First-principles data

When a 3-atom Ti cluster on Si(100)-(2×1), with one H on each dimer atom (lowest form found, including any reaction with the surface) is calculated with r2SCAN+rVV10 (remark: this method missed its lab check; an atom lies within the surface; it reacts with the surface, and a lower structure may well be missing), the energy gain per atom on clustering of isolated adatoms (positive if clustering is favourable) is 1.21 eV, the formation energy per atom relative to the bulk metal is 0.66 eV and the per-atom atomisation energy of the adsorbed cluster into gas-phase atoms, leaving the clean slab is 4.21 eV.
We ran HSE06+D3(BJ)//r2SCAN+rVV10 on Rh4 on S-deficient monolayer MoS₂ (freestanding, one S vacancy per 16 top S sites) (most stable structure located, not reacted with the substrate) (remark: the same calculation in r2SCAN+rVV10 missed its lab check; each separated part has a vacancy of its own; rests on an intact structure that is metastable against reacting with the surface) and found that its energy gain per atom on clustering of isolated adatoms (positive if clustering is favourable) is -0.90 eV and its dissociation energy into adsorbed 2-atom and 2-atom clusters is -0.24 eV.
We ran PBEsol on a 6-atom Mo cluster on hydroxylated α-Al₂O₃(0001), with 15.3 bridging OH per nm² (most stable structure located, not reacted with the substrate) (remark: the same calculation in r2SCAN+rVV10 missed its lab check; rests on an intact structure that is metastable against reacting with the surface) and found that its energy gain per atom on clustering of isolated adatoms (positive if clustering is favourable) is 3.79 eV, its E_(N−1) + E_1 − E_N (adsorbed clusters and isolated adatom) is 5.01 eV, its formation energy per atom relative to the bulk metal is 2.90 eV, its per-atom atomisation energy of the adsorbed cluster into gas-phase atoms, leaving the clean slab is 4.22 eV, its dissociation energy into adsorbed 4-atom and 2-atom clusters is 5.17 eV and its dissociation energy into adsorbed 3-atom and 3-atom clusters is 6.16 eV.
We ran PBEsol on a 2-atom W cluster on Ru(0001), with a full layer of H in fcc hollows (most stable structure found, including reactions with the surface) (remark: the same calculation in r2SCAN+rVV10 missed its lab check; it reacts with the surface, and a lower structure may well be missing) and found that its energy gain per atom on clustering of isolated adatoms (positive if clustering is favourable) is 0.95 eV, its formation energy per atom relative to the bulk metal is 2.33 eV and its per-atom atomisation energy of the adsorbed cluster into gas-phase atoms, leaving the clean slab is 6.81 eV.
When Re cluster with 6 atoms on W(110) (most stable structure located, not reacted with the substrate) is calculated with r2SCAN+rVV10 (remark: this method missed its lab check), the energy gain per atom on clustering of isolated adatoms (positive if clustering is favourable) is 0.25 eV, the formation energy per atom relative to the bulk metal is 0.75 eV, the per-atom atomisation energy of the adsorbed cluster into gas-phase atoms, leaving the clean slab is 7.21 eV, the dissociation energy into adsorbed 4-atom and 2-atom clusters is 1.08 eV and the dissociation energy into adsorbed 3-atom and 3-atom clusters is 1.19 eV.
We ran r2SCAN+rVV10 on a 2-atom copper nucleus on the clean TiN(100) surface (most stable structure located, not reacted with the substrate) (remark: this method missed its lab check) and found that its energy gain per atom on clustering of isolated adatoms (positive if clustering is favourable) is 0.57 eV, its E_(N−1) + E_1 − E_N (adsorbed clusters and isolated adatom) is 1.13 eV, its formation energy per atom relative to the bulk metal is 1.62 eV and its per-atom atomisation energy of the adsorbed cluster into gas-phase atoms, leaving the clean slab is 2.52 eV.
We ran r2SCAN+rVV10 on Ni cluster with 5 atoms on Co(0001) (most stable structure located, not reacted with the substrate) (remark: this method missed its lab check) and found that its energy gain per atom on clustering of isolated adatoms (positive if clustering is favourable) is 0.53 eV, its E_(N−1) + E_1 − E_N (adsorbed clusters and isolated adatom) is 0.85 eV, its formation energy per atom relative to the bulk metal is 0.53 eV, its per-atom atomisation energy of the adsorbed cluster into gas-phase atoms, leaving the clean slab is 4.31 eV and its dissociation energy into adsorbed 3-atom and 2-atom clusters is 1.04 eV.
We ran HSE06+D3(BJ)//r2SCAN+rVV10 on the Ir_4 cluster on α-cristobalite SiO₂(101) (2.4 OSiMe3/nm², 2.4 OH/nm²) (most stable structure located, not reacted with the substrate) (remark: the same calculation in r2SCAN+rVV10 missed its lab check; may include a change of the surface itself; an atom lies within the surface; rests on an intact structure that is metastable against reacting with the surface; the flat form isn't level) and found that its energy gain per atom on clustering of isolated adatoms (positive if clustering is favourable) is 1.82 eV, its per-atom atomisation energy of the adsorbed cluster into gas-phase atoms, leaving the clean slab is 3.48 eV and its dissociation energy into adsorbed 2-atom and 2-atom clusters is 3.87 eV.
When Ni cluster with 5 atoms on Cu(100) (most stable structure located, not reacted with the substrate) is calculated with RPBE (remark: the same calculation in r2SCAN+rVV10 missed its lab check), the energy gain per atom on clustering of isolated adatoms (positive if clustering is favourable) is 0.44 eV, the formation energy per atom relative to the bulk metal is 0.74 eV, the per-atom atomisation energy of the adsorbed cluster into gas-phase atoms, leaving the clean slab is 3.40 eV and the dissociation energy into adsorbed 3-atom and 2-atom clusters is 0.88 eV.
We ran r2SCAN+rVV10 on Bi_2 cluster on the clean distorted cubic TaN(100) surface (most stable structure located, not reacted with the substrate) (remark: this method missed its lab check; the slab's magnetism may be an artefact; a soft, vacancy-free slab, unlike the real crystal) and found that its energy gain per atom on clustering of isolated adatoms (positive if clustering is favourable) is 0.29 eV, its E_(N−1) + E_1 − E_N (adsorbed clusters and isolated adatom) is 0.57 eV and its per-atom atomisation energy of the adsorbed cluster into gas-phase atoms, leaving the clean slab is 2.98 eV.
We ran r2SCAN+rVV10 on a 2-atom W cluster on monolayer WSe2 (lowest form found, unreacted with the surface) (remark: this method missed its lab check; rests on an intact structure that is metastable against reacting with the surface) and found that its energy gain per atom on clustering of isolated adatoms (positive if clustering is favourable) is 1.52 eV, its E_(N−1) + E_1 − E_N (adsorbed clusters and isolated adatom) is 3.03 eV, its formation energy per atom relative to the bulk metal is 5.66 eV and its per-atom atomisation energy of the adsorbed cluster into gas-phase atoms, leaving the clean slab is 2.69 eV.
We ran r2SCAN+rVV10 on a 2-atom Au cluster on bare β-Mo₂N(001) (most stable structure located, not reacted with the substrate) (remark: this method missed its lab check; the slab's magnetism may be an artefact) and found that its energy gain per atom on clustering of isolated adatoms (positive if clustering is favourable) is -0.88 eV, its E_(N−1) + E_1 − E_N (adsorbed clusters and isolated adatom) is -1.76 eV, its formation energy per atom relative to the bulk metal is 0.72 eV and its per-atom atomisation energy of the adsorbed cluster into gas-phase atoms, leaving the clean slab is 3.10 eV.